Calculated properties

Q: What does r2SCAN+rVV10 give for the reaction Hf-O + H2S → Hf-SH + H-O of one molecule with one Hf-O bond in HfSiO4 in the amorphous state (at one 2.02 Å bond picked as typical, with the attacked Hf bonded to 6 O, and the leaving O to 3 Hf at angles of 113° and 147° to the bond, in the product) (remark: a learned potential made the glass; other bonds change too; the attacked bond doesn't fully break)?
A: The Hf(attacked)–O(leaving) distance is 2.50 Å, the interatomic distance from the attacked Hf center to the S of the reacting molecule is 2.69 Å, the S(molecule)–H(transferred) distance is 2.63 Å and the distance between the leaving-group oxygen and the transferring hydrogen is 0.98 Å.